LDA (VWN) gives LaBiO$_{2}$Te (space group I4mm) an average electron effective mass of 0.16 m_0.

r2SCAN gives Al$_{8}$P$_{7}$As (space group P3m1) an average electron effective mass of 0.34 m_0.

LDA predicts that CaZnC$_{2}$N$_{4}$ (space group R-3m) (superlattice period 1 + 1) has an average electron effective mass of 0.67 m_0.

r2SCAN predicts that Na3LiZn2Ge2Se8 (space group P1) has an average electron effective mass of 0.34 m_0.

HSE06 gives CaMg$_{2}$Sb$_{2}$O$_{8}$ (space group P-3) an average electron effective mass of 0.46 m_0.

LDA gives RbNaLi2Se2 (space group P4mm) an average electron effective mass of 0.25 m_0.

r2SCAN gives PbGe$_{3}$Sn$_{2}$S$_{2}$Se$_{4}$ (space group Amm2) an average electron effective mass of 0.25 m_0.

r2SCAN gives AuAgF$_{6}$ (space group R-3) (remark: doubtful: two programs disagree under PBEsol) an average electron effective mass of 1.23 m_0.